DFT results

Within GW (G0W0@PBE), ordered MgS<sub>0.75</sub>Te<sub>0.25</sub> (space group P3m1, trigonal) is found to have a calculated band gap of 2.77 eV.

ordered In<sub>0.25</sub>Ga<sub>0.75</sub>P (space group R3m, rhombohedral) was studied in revTPSS, where its calculated smallest direct gap equals 1.011 eV.

Within r²SCAN, W<sub>2</sub>SeS<sub>6</sub>O<sub>3</sub> (space group Cmmm, orthorhombic) is found to have a density of states within about 0.4 eV of the Fermi level of 0.418 states/eV per atom.

Within PBEsol, InGaAlAs<sub>3</sub> (space group Cm, monoclinic) (on the lattice of InGaAlP3) is found to have a mean distance to the nearest neighbour of 2.389 Å and a mean distance from the As site to its 4 nearest neighbours of 2.423 Å.

Ba<sub>2</sub>ZrTiO<sub>6</sub> (space group P4mm, tetragonal) (+2% uniaxial strain along [100], other dimensions held) was studied in HSE03, where its calculated smallest direct gap equals 3.771 eV.

Within PBE, Zr11VO24 (space group Pmm2) (+3% biaxial strain in the (001) plane) is found to have a volume of 11.9 Å³ per atom.

Ag<sub>3</sub>Pt (space group Pm-3m, cubic) (+1.5% biaxial strain in the (001) plane) was studied in PBE (remark: doubtful), where its density of states within about 0.2 eV of the Fermi level equals 0.279 states/eV per atom.

Within r²SCAN, Rb<sub>2</sub>SiBrI<sub>5</sub> (space group I4mm, tetragonal) is found to have a volume of 39.9 Å³ per atom.

Within PBE, Pt<sub>3</sub>PdGeSi<sub>3</sub> (space group Pm, monoclinic) (+0.8% biaxial strain in the (001) plane) is found to have a density of states within about 0.2 eV of the Fermi level of 0.256 states/eV per atom, an energy relative to the unstrained cell of 1.318 meV/atom and a mean in-plane stress, positive in tension of 1.777 GPa.

Within PBEsol, CsRbHfF6 (space group P3m1) is found to have a calculated band gap of 7.31 eV.

Within PBE, Sc<sub>2</sub>TaBiN<sub>4</sub> (space group P-6m2, hexagonal) (-3% uniaxial strain along [1-100]) is found to have a mean transverse strain of 0.784 %.

Within PET-OMAD-S+D3(BJ) (machine-learned potential), ordered WSe<sub>1.5</sub>Te<sub>0.5</sub> (space group P-3m1, trigonal) (P-3m1 order with 24% unlike pairs) is found to have a shear modulus (Hill average) of 47.21 GPa, a Young's modulus (Hill average) of 116.2 GPa, a highest zone-centre vibration of the computed cell of 304.3 cm⁻¹, an energy relative to the P3m1 order with 6% unlike pairs of 0.656 meV/atom and a Poisson's ratio (Hill average) of 0.230.

Within r²SCAN, η-AuSn<sub>4</sub> (space group Ccce, orthorhombic) is found to have a density of states within about 0.2 eV of the Fermi level of 0.395 states/eV per atom.

CoZnTe<sub>2</sub> (space group P-4m2, tetragonal) (+1.5% biaxial strain in the (001) plane) was studied in r²SCAN, where its largest spin moment on one atom equals 2.100 μB.

Within PET-MAD-S 1.6 (machine-learned potential), TiTaN<sub>2</sub> (space group P3m1, trigonal) (+2.4% biaxial strain in the (0001) plane) is found to have a volume of 12.7 Å³ per atom.

TaTeF<sub>2</sub> (space group P4/mmm, tetragonal) was studied in SevenNet-l3i5 (machine-learned potential) (remark: without LO-TO splitting), where its highest zone-center phonon frequency equals 476 cm⁻¹.

Within r²SCAN, Au<sub>2</sub>NiAg (space group F-43m, cubic) is found to have a mean Fermi velocity of 5.916 10⁵ m/s.

Ba<sub>2</sub>InSbO<sub>6</sub> (space group P4/mmm, tetragonal) was studied in PBE+D3(BJ), where its bulk modulus equals 119 GPa.

Hg2SbI (space group P3m1) was studied in SevenNet-0 (machine-learned potential), where its elastic constant C11 equals 17.41 GPa, its elastic constant C12 equals 25.33 GPa, its elastic constant C13 equals 22.38 GPa, its elastic constant C33 equals 44.27 GPa and its elastic constant C44 equals -14.90 GPa.

Zn<sub>4</sub>ZrSb<sub>2</sub>As<sub>2</sub> (space group P4/mmm, tetragonal) was studied in MACE-MPA-0 (machine-learned potential), where its volume equals 22.8 Å³ per atom.

zincblende GaP (-1% biaxial strain in the (110) plane) was studied in revPBE, where its hole mass (harmonic mean over directions) equals 0.227 m_e. When unstrained GaP (sphalerite, F-43m) is measured, the hole mass is 0.67 m_e.

TiGeSi (space group F222, orthorhombic) (+3% uniaxial strain along [001]) was studied in PBE (remark: doubtful), where its energy relative to the unstrained cell equals 13.22 meV/atom.

Pd2SeTe (space group P-6m2) was studied in WC, where its density of states within about 0.2 eV of the Fermi level equals 0.549 states/eV per atom.

GeSi<sub>2</sub> (space group I-4m2, tetragonal) (+1% biaxial strain in the (001) plane, other dimensions held) was studied in MACE-MPA-0 (machine-learned potential), where its energy relative to the unstrained cell equals 2.315 meV/atom and its mean in-plane stress, positive in tension equals 1.700 GPa.